Formula & Space group & Theory & Result \\
\hline
LiAcSb$_2$S & P4/nmm, no. 129 & r2SCAN+rVV10 & energy above competing phases 44 meV/atom \\
CsPb$_2$F$_5$ & I4/mmm, no. 139 & r2SCAN+rVV10 & energy above competing phases 15 meV/atom \\
Li$_2$NiP$_2$ & I-4m2, no. 119 & r2SCAN & energy above competing phases 105 meV/atom; states at Fermi level 0.34 per eV per atom \\
PbBiAs & P3m1 & r2SCAN+rVV10 & energy above competing phases 18 meV/atom; cohesive energy 2.95 eV/atom; states at Fermi level 0.099 per eV per atom \\
ZrIrH$_6$ & F-43m, no. 216 & r2SCAN & energy above competing phases 24 meV/atom; states at Fermi level 0.37 per eV per atom \\
CaPb$_2$GeS$_4$ & R-3m, no. 166 & r2SCAN & energy above competing phases 89 meV/atom \\
Ti$_5$AlC$_3$H & R3m, no. 160 & r2SCAN+rVV10 & energy above competing phases 33 meV/atom; states at Fermi level 0.46 per eV per atom \\
Ti$_2$Ag$_2$Al & I4/mmm, no. 139 & r2SCAN & energy above competing phases 131 meV/atom; cohesive energy 3.82 eV/atom; states at Fermi level 0.21 per eV per atom \\
Tl$_4$UO$_5$ & I4/m, no. 87 & r2SCAN & energy above competing phases -9 meV/atom \\
SrLaPt$_2$Sb$_2$ & P6$_3$/mmc, no. 194 & r2SCAN & energy above competing phases -6 meV/atom; cohesive energy 4.92 eV/atom; states at Fermi level 0.34 per eV per atom \\
LiMgBO3 & P63/m & r2SCAN & energy above competing phases 9 meV/atom \\
Ac$_2$NiPd & C2/m, no. 12 & r2SCAN & energy above competing phases 28 meV/atom \\
scheelite LaNbO$_4$ & - & r2SCAN & energy above competing phases -83 meV/atom \\
NaMg4AlP4 & C2/m & r2SCAN & energy above competing phases 47 meV/atom \\
LuSF & Pnma & r2SCAN & energy above competing phases 24 meV/atom \\
Cs$_3$AgAuI$_5$ & Cc, no. 9 & r2SCAN+rVV10 & energy above competing phases 56 meV/atom \\
Cs2Se3S2 & Cmc21 & r2SCAN+rVV10 & energy above competing phases 32 meV/atom \\
CsGaO2 & P-62c & r2SCAN & energy above competing phases -130 meV/atom \\
TlC2O2 & C2/m & r2SCAN & energy above competing phases 299 meV/atom \\
LiLaSb$_2$ & P4/nmm, no. 129 & r2SCAN & energy above competing phases -35 meV/atom; states at Fermi level 0.15 per eV per atom \\
BaBiS$_2$F & P2$_1$/m, no. 11 & r2SCAN+rVV10 & energy above competing phases 16 meV/atom \\
NaPo & P6$_3$/mmc, no. 194 & r2SCAN+rVV10 & energy above competing phases 43 meV/atom; states at Fermi level 0.46 per eV per atom \\
Sr$_2$SF$_2$ & P-3m1, no. 164 & optB86b-vdW & energy above competing phases 26 meV/atom \\
Rb3LuGe3O9 & P212121 & r2SCAN & energy above competing phases 16 meV/atom \\